Computed values

When Cu2NiZr (space group Cm) is calculated with DFT (r2SCAN), the volume is 13.8 Å³/atom.
We ran r²SCAN+rVV10 on Li2CoH2 (space group I4/mmm) and found that its volume is 8.2 Å³/atom.
We ran r²SCAN+rVV10 on TaAg2SbO6 (space group Fmmm) and found that its volume is 15.8 Å³/atom.
When Ba2SiSb6 (space group C2/m) is calculated with DFT (r2SCAN), the volume is 34.0 Å³/atom.
When Cu4VO4 (space group Cmcm) is calculated with r²SCAN+U, the volume is 11.7 Å³/atom.
We ran DFT (r2SCAN) on Zr2SrBaO6 (space group Imm2) and found that its volume is 14.4 Å³/atom.
We ran DFT (r2SCAN) on Al3NbO6 (space group Cm) (no spin) and found that its volume is 10.1 Å³/atom.
We ran DFT (r2SCAN) on CoFe7Nb8Sb8 (space group F-43m) and found that its volume is 17.3 Å³/atom.